At the HISS level, Au2GaSb [I-42d] shows a calculated band gap of 0.00 eV.